First-principles data

[r2SCAN with half a core hole] In-Ga-Zn oxide (amorphous, 3:1:1 metal atomic ratio), random O atom, undefected (remark: such values missed their lab check; a learned potential made the glass): site-averaged O K-edge XANES onset energy (5 sites with 3 In nearest neighbors, 0.25 Mb cross-section criterion, 1 eV broadening, energy scale aligned with the measured ZnO peak) = 530.98 eV, mean O K-edge onset energy of the 7 sites coordinated by 3 In and 1 Ga (at a cross section of 0.25 Mb, 1 eV broadening, aligned to the experimental ZnO peak) = 531.83 eV, site-averaged O K-edge XANES onset energy (4 sites with 4 In nearest neighbors, 0.25 Mb cross-section criterion, 1 eV broadening, energy scale aligned with the measured ZnO peak) = 531.48 eV, center of gravity of the O K-edge absorption from 528 to 548 eV (mean of 32 sites, 1 eV broadening, energy scale calibrated to the measured ZnO peak) = 538.60 eV, O K-edge XANES centroid energy (min. of 32 sites, range 528–548 eV, broadening 1 eV, calibrated to the expt. ZnO peak) = 537.95 eV, O K-edge XANES centroid energy (max. of 32 sites, range 528–548 eV, broadening 1 eV, calibrated to the expt. ZnO peak) = 539.13 eV
[CCSD(T)//ωB97X-D3(BJ)] RuBr3⁻ + O dissociation channel of electron attachment to an isolated RuOBr3 molecule (remark: not checked against measurements; a large triples correction): minimum energy thermochemically required for the reaction at 0 K = 0.49 eV
[LAK on r2SCAN geometries] In-Ga-Zn oxide (amorphous, 2:3:1 metal atomic ratio), O atom (bonded to 2 In and 1 Ga; 3.80 Å from the defect) at an O vacancy holding one H (charge +1; as H on metal; the missing O was bonded to 2 In, 1 Ga and 1 Zn; nearest metals Ga at 1.8 Å, In at 2.1 Å, Zn at 2.5 Å, In at 2.5 Å and In at 3.6 Å) (remark: such values missed their lab check; a learned potential made the glass): oxygen-17 quadrupolar coupling C_Q = 4.84 MHz
[rev-vdW-DF2//r2SCAN+rVV10] TiN(100) (clean surface), bis(tert-butylimido)bis(dimethylamido)molybdenum adsorbed on a full inhibitor layer of trimethoxy(propyl)silane (bound by Si(nPr)(OMe)3 → SiC5H13O2* + CH3O*; 1.7 per nm²), less one molecule per cell,, slab cell with a surface area of 1.78 nm² (remark: not checked against measurements): adsorption energy for molecular (undissociated) adsorption, negative if favourable = -0.38 eV
[HSE06] InGaZnO4 (indium gallium zinc oxide) (No. 10), (Va(O) + Va(Zn)) complex, Ga and Zn ordered in rows, charge +1, spin 1/2, on the O site with 2 Ga and 2 Zn at a mean 1.99 Å, about C1 symmetry, nucleus: In with 6 O at 2.13 to 2.21 Å, 2.21 Å from the atom with the most spin (remark: the isotropic part lacks core polarization): A_iso(¹¹⁵In) = -125 MHz, ¹¹⁵In anisotropic HF coupling A_aniso (A∥ = A_iso + 2A_aniso) = -1.30 MHz
[r2SCAN] Ru (No. 194), Hf substituting for Ru at the I1 intrinsic stacking fault on (0001): Bader charge on Hf at the site closest to the fault plane = 1.62 e, nearest-neighbor distance of Hf on the site nearest the fault plane = 2.725 Å, net atomic charge of Hf from Bader analysis, far from the fault = 1.61 e, Hf nearest-neighbour distance far from the fault plane = 2.703 Å, relaxation volume at a bulk-like site far from the fault plane = 6.3 Å3
[r2SCAN] Zr (No. 194), As_Zr at the (0001) I2 stacking fault (remark: this method missed its lab check): change in fault energy per 1% of sites, estimated for a dilute random solid solution = -26.4 mJ/m²
[r2SCAN] amorphous In-Ga-Zn oxide (In:Ga:Zn = 2:2:1), In atom (bonded to 6 O; 3.50 Å from the defect) at interstitial H (charge -1; as H on metal; nearest metals Ga at 1.8 Å, In at 1.9 Å, Ga at 2.8 Å, In at 3.1 Å and In at 3.3 Å) (remark: such values missed their lab check, which had only other elements; a learned potential made the glass; usually not the lowest form at this charge): ¹¹⁵In quadrupolar coupling constant C_Q = -185 MHz, asymmetry parameter of the nuclear quadrupole interaction = 0.35